With r2SCAN+rVV10, we obtain for the etch step (*O)SiF3 + HF(g) → *OH + SiF4(g) (HF breaking the last Si-O back bond; once the site has reacted with 2 HF) on amorphous SiO2 with 1.4 free OH per nm² (at the Si that starts bonded to F at 1.56, F at 1.57, F at 1.58 and O at 1.59 Å, whose 1.59 Å bond breaks, 1.45 nm² cell) (remark: one patch of a glass that a learned potential made; one site of one small amorphous model; the surface is metastable, as it has a lower form) a calculated thin-slab bandgap (before the etch step, surface states included) of 5.65 eV, a calculated transition-state bandgap of the thin slab with surface states of 5.70 eV and a calculated thin-slab band gap including surface states after the reaction step and removal of any gaseous product of 5.66 eV.